We ran r²SCAN+rVV10 on Ca2GaBiAs (space group P2_1/m) and found that its centroid of the occupied Bi 6p PDOS (EF = 0) is -2.40 eV, its arsenic 4s occupation number per atom is 1.7, its centroid of the occupied As 4s PDOS (EF = 0) is -10.67 eV, its arsenic 4p occupation number per atom is 4.5 and its centroid of the occupied As 4p PDOS (EF = 0) is -2.41 eV. We ran r2SCAN on Ta5Nb7 (space group Cmmm) and found that its reflectance dip wavelength is 580 nm and its R_min at the reflectivity dip is 46 %.